First-principles data

1. low-cristobalite SiO₂(101) carrying 4.9 single (Q³) SiOH groups per 100 Å², reaction O-H* + GeMe4 → O-GeMe3* + CH4 (first ligand exchange), cell area 1.63 nm²: transition-state theory on rev-vdW-DF2//r²SCAN+rVV10 (remark: r2SCAN+rVV10 missed its lab check on barriers) log10 of the barrier-crossing rate in s⁻¹ per vacant site from the gas phase at 100 °C and 1 Torr -14.1, log10 of the barrier-crossing rate in s⁻¹ per vacant site from the gas phase at 200 °C and 1 Torr -10.9, log10 of the barrier-crossing rate in s⁻¹ per vacant site from the gas phase at 300 °C and 1 Torr -8.7, log10 of the barrier-crossing rate in s⁻¹ per vacant site from the gas phase at 400 °C and 1 Torr -7.2, log_10 k(100 °C) for barrier crossing by the adsorbed reactant (k in s⁻¹) -7.9, log_10 k(200 °C) for barrier crossing by the adsorbed reactant (k in s⁻¹) -3.8
2. (100) surface of Si₀.₅Ge₀.₅ in the 2×1 reconstruction with one H at each end of every dimer, etch step (*Si)2Si(OH)2 + H2O(g) → (*Si)Si(OH)3 + *SiH (H2O breaking the Si-Si back bond; once the site has reacted with 1 H2O), Si site with initial bond lengths Si–O 1.64 and 1.65 Å, Si–Si 2.36 and 2.36 Å, cleavage of the 2.36 Å bond, 1.22 nm² surface cell: transition-state theory on r²SCAN+rVV10 (remark: this method missed its lab check on barriers; one random arrangement of the alloy) log₁₀ of the barrier-crossing rate (s⁻¹ per free site) from the gas phase at 25 °C and 1 Torr -12.4, log₁₀ of the barrier-crossing rate (s⁻¹ per free site) from the gas phase at 250 °C and 1 Torr -6.5, log₁₀ of the barrier-crossing rate (s⁻¹ per free site) from the gas phase at 600 °C and 1 Torr -3.2, log10 of the forward rate constant (s⁻¹) at 25 °C, starting from the adsorbed reactant -10.0, log10 of the forward rate constant (s⁻¹) at 250 °C, starting from the adsorbed reactant -0.8, log10 of the forward rate constant (s⁻¹) at 600 °C, starting from the adsorbed reactant 4.1
3. mono-H-terminated Si(100)-(2×1) (one H bonded to each dimer atom), etch step (*Si)2Si(OH)2 + H2O(g) → (*Si)Si(OH)3 + *SiH (H2O breaking the Si-Si back bond; once the site has reacted with 1 H2O), 1.18 nm² supercell: transition-state theory on ωB97M-V//r²SCAN+rVV10 with a CCSD(T) cluster correction (remark: r2SCAN+rVV10 missed its lab check on barriers) log10 r (r in s⁻¹ per free site) from the gas phase at 1 Torr, 25 °C -17.3, log10 r (r in s⁻¹ per free site) from the gas phase at 1 Torr, 250 °C -9.2, log10 r (r in s⁻¹ per free site) from the gas phase at 1 Torr, 600 °C -4.8, base-10 logarithm of the forward rate constant in s⁻¹ at 25 °C, with the adsorbed state as the initial state -13.4, base-10 logarithm of the forward rate constant in s⁻¹ at 250 °C, with the adsorbed state as the initial state -2.6, base-10 logarithm of the forward rate constant in s⁻¹ at 600 °C, with the adsorbed state as the initial state 3.0
4. Ge(110) with H termination away from the reaction site, reaction GeCl4(g) → GeCl3* + Cl* (dissociative adsorption) at two bonded surface atoms (bare Ge and bare Ge), 1.36 nm² supercell: transition-state theory on RPBE//r²SCAN+rVV10 (remark: r2SCAN+rVV10 missed its lab check on barriers) log10 r (r in s⁻¹ per free site), from the gas phase at 1 Torr and 300 °C -5.4, log10 r (r in s⁻¹ per free site), from the gas phase at 1 Torr and 400 °C -4.4, log10 r (r in s⁻¹ per free site), from the gas phase at 1 Torr and 500 °C -3.6